Computed values

Task: estimate the PBEsol result for CaSb (space group P63/mmc) (+3% biaxial strain in the (0001) plane) (remark: doubtful: the k-mesh, or the interpolation on it, may be too coarse).
Answer: energy relative to the unstrained structure 15.50 meV/atom and mean in-plane stress σ∥ (positive = tensile) 2.457 GPa

Task: estimate the r2SCAN result for Zn2Ga3AlO8 (space group R-3m, rhombohedral) (+5.4% shear deformation between [1-100] and [0001]).
Answer: energy relative to the unstrained structure 7.907 meV/atom and shear stress σs 4.558 GPa

Q: What does MACE-MPA-0 (machine-learned potential) give for Sr2Cu3O5 (space group Cmmm, orthorhombic) (+2% biaxial strain in (010), no Poisson relaxation)?
A: The energy relative to the unstrained structure is 6.788 meV/atom and the mean in-plane stress σ∥ (positive = tensile) is 3.820 GPa.

Q: What does MACE-MPA-0 (machine-learned potential) give for Co2ZrSi2 (space group I4/mmm, tetragonal) (+3% biaxial strain in (100), no Poisson relaxation)?
A: The energy relative to the unstrained structure is 32.29 meV/atom and the mean in-plane stress σ∥ (positive = tensile) is 11.65 GPa.

Task: estimate the PBEsol result for W3Si2 (space group P4/mbm) (-2% biaxial strain in the (001) plane) (remark: doubtful).
Answer: energy relative to the unstrained structure 11.89 meV/atom

Q: What does PET-MAD-S 1.6+D3(BJ) (machine-learned potential) give for Ba6ZrO8 (space group Fm-3m, cubic) (+2.25% shear deformation between [110] and [001])?
A: The energy relative to the unstrained structure is 1.297 meV/atom and the shear stress σs is 0.903 GPa.

Q: What does PET-OMAD-S (machine-learned potential) give for Ta11W (space group Cmmm, orthorhombic) ((001) biaxial strain, ε = +1.5%)?
A: The energy relative to the unstrained structure is 3.044 meV/atom and the mean in-plane stress σ∥ (positive = tensile) is 1.889 GPa.

Q: What does PBEsol give for CdZn2O3 (space group P3m1) (+2.25% biaxial strain in the (10-10) plane, other dimensions held)?
A: The energy relative to the unstrained structure is 10.15 meV/atom and the mean in-plane stress σ∥ (positive = tensile) is 6.060 GPa.

Task: estimate the Stillinger-Weber (force field) result for Zn5HgSe3Te3 (space group P3m1, trigonal) (+2.25% shear deformation between [11-20] and [1-100]).
Answer: energy relative to the unstrained structure 1.163 meV/atom and shear stress σs 0.637 GPa

Task: estimate the MACE-MPA-0 (machine-learned potential) result for CdBiAsO5 (space group P-1, triclinic) ((001) biaxial strain, ε = +1.5%).
Answer: energy relative to the unstrained structure 1.890 meV/atom and mean in-plane stress σ∥ (positive = tensile) 1.277 GPa

Q: What does rigid-ion Morse (force field) give for Li4CrFe3O8 (space group P2/m, monoclinic) (-2.4% biaxial strain in (001), no Poisson relaxation)?
A: The energy relative to the unstrained structure is 15.96 meV/atom and the mean in-plane stress σ∥ (positive = tensile) is -13.09 GPa.

Task: estimate the r2SCAN result for ordered InP0.4As0.6 (space group I-4m2, tetragonal) ((110) biaxial strain, ε = +0.8%).
Answer: energy relative to the unstrained structure 0.897 meV/atom and mean in-plane stress σ∥ (positive = tensile) 0.662 GPa

Task: estimate the r²SCAN+SOC result for Ba4Zr3S10 (space group I4/mmm, tetragonal) (-1.5% [110] uniaxial strain).
Answer: energy relative to the unstrained structure 1.675 meV/atom and uniaxial stress (+ tensile, − compressive) -1.354 GPa

Task: estimate the r2SCAN result for In6AlSb7 (space group R3m, rhombohedral) (ε = +2% along [0001], all other strain components zero).
Answer: energy relative to the unstrained structure 3.596 meV/atom and uniaxial stress (+ tensile, − compressive) 1.666 GPa

Q: What does MACE-MPA-0 (machine-learned potential) give for Cu3AsS3Se (space group Cm) (-2.25% biaxial strain in the (010) plane, other dimensions held)?
A: The energy relative to the unstrained structure is 9.054 meV/atom and the mean in-plane stress σ∥ (positive = tensile) is -3.515 GPa.

Q: What does vdW-DF2 give for Ca2PtAu (space group Amm2, orthorhombic) (+2.4% [100] uniaxial strain) (remark: doubtful)?
A: The energy relative to the unstrained structure is 1.838 meV/atom.

Q: What does PBEsol give for Ba2YNbO6 (space group Fm-3m, cubic) ((001) biaxial strain, ε = +0.8%)?
A: The energy relative to the unstrained structure is 1.747 meV/atom and the mean in-plane stress σ∥ (positive = tensile) is 2.573 GPa.

Task: estimate the r2SCAN result for wurtzite InSb (+2.4% [0001] uniaxial strain).
Answer: energy relative to the unstrained structure 4.639 meV/atom and uniaxial stress (+ tensile, − compressive) 1.796 GPa

Task: estimate the CHGNet 0.3.0 (machine-learned potential) result for Mg2Zr2Mn (space group I4/mmm, tetragonal) (-1% [110] uniaxial strain).
Answer: energy relative to the unstrained structure 0.326 meV/atom and uniaxial stress (+ tensile, − compressive) -0.496 GPa

Task: estimate the PBEsol result for BeZnTe2 (space group P-4m2, tetragonal) ((001) biaxial strain, ε = +0.75%).
Answer: energy relative to the unstrained structure 0.716 meV/atom and mean in-plane stress σ∥ (positive = tensile) 0.604 GPa

Task: estimate the SevenNet-0 (machine-learned potential) result for Sc3Pt2Ga (space group Immm) (-0.5% biaxial strain in the (010) plane).
Answer: energy relative to the unstrained structure 0.292 meV/atom and mean in-plane stress σ∥ (positive = tensile) -0.488 GPa

Task: estimate the PET-OMAD-S (machine-learned potential) result for Mg6TiO8 (space group Fm-3m, cubic) (+1% [001] uniaxial strain).
Answer: energy relative to the unstrained structure 0.605 meV/atom and uniaxial stress (+ tensile, − compressive) 1.915 GPa

Task: estimate the r2SCAN result for Ba2La2Cu2Se3S3 (space group Pm, monoclinic) ((001) biaxial strain, ε = +1.5%).
Answer: energy relative to the unstrained structure 3.617 meV/atom and mean in-plane stress σ∥ (positive = tensile) 1.413 GPa

Q: What does PBEsol give for La2YScO6 (space group P-6m2, hexagonal) (-1% [0001] uniaxial strain)?
A: The energy relative to the unstrained structure is 1.971 meV/atom and the uniaxial stress (+ tensile, − compressive) is -3.151 GPa.